With r²SCAN, we obtain for LiNi3AlO5 in Cm, #8 a heat of formation of -1.85 eV/atom.
Calculations on Co2Pd2Pt in P4_12_12, #92 with r²SCAN yield a heat of formation of -0.04 eV/atom.
With r²SCAN, we obtain for CsMnVS4 in I-4, #82 a heat of formation of -1.17 eV/atom.
Calculations on Ir2TeI4 in P-1, #2 with r2SCAN+D4 yield a heat of formation of -0.20 eV/atom.
With r2SCAN+U, we obtain for Sr3Co3Te2O12 in R3, #146 a heat of formation of -1.95 eV/atom.
Calculations on ThFe8Ga4 in I4/mmm with r²SCAN yield a heat of formation of -0.20 eV/atom.
Calculations on MnFeBeB in Pmc2_1, #26 with r²SCAN yield a heat of formation of -0.25 eV/atom.
With r²SCAN, we obtain for L10 NiCu a heat of formation of 0.08 eV/atom.
With r²SCAN, we obtain for TiNbPd in Pnma, #62 a heat of formation of -0.24 eV/atom.
Calculations on FeCr2N4 in Fd-3m, #227 with r²SCAN yield a heat of formation of -0.22 eV/atom.
With r²SCAN, we obtain for NiHg2 in P4/mmm, #123 a heat of formation of 0.07 eV/atom.
With r2SCAN+rVV10, we obtain for Br2O5 in P21/c a heat of formation of 0.32 eV/atom.